Computed values

[r2SCAN] tetragonal BaHg₃Tl intermetallic in I4̄m2: magnetic moment = 0.00 μB/atom
[PBE] tetragonal FeSb₂O₆ in P4₂/mnm: magnetic moment = 0.47 μB/atom
[HSE06] monoclinic CaBiO₂(NO₂) in Cm: magnetic moment = 0.00 μB/atom
[r2SCAN] cubic EuPtSb (europium platinum antimonide) in F4̄3m: magnetic moment = 0.00 μB/atom
[r2SCAN] orthorhombic FePbAs (iron lead arsenide) in Pmma: magnetic moment = 0.00 μB/atom
[r2SCAN+U] tetragonal Ag₂MnF₆ (silver manganese fluoride) in P4₂/mnm: magnetic moment = 0.33 μB/atom
[r2SCAN+rVV10] rhombohedral MnGeTe₃ in R3m: magnetic moment = 0.65 μB/atom
[r2SCAN] orthorhombic CaMgCo₂Ni₂ intermetallic in Imm2: magnetic moment = 0.65 μB/atom